Simulation summary

crystal, case, method, remark, shift in adsorption energy vs. the clean surface (positive if weaker) [eV]
incoming H atom adsorbed on Mo(321) with 7.8 H per nm² already on the surface, 1.67 nm² cell, r2SCAN+rVV10//rev-vdW-DF2, the same calculation in rev-vdW-DF2 missed its lab check on clean surfaces; the clean surface's cell may differ in width, 0.10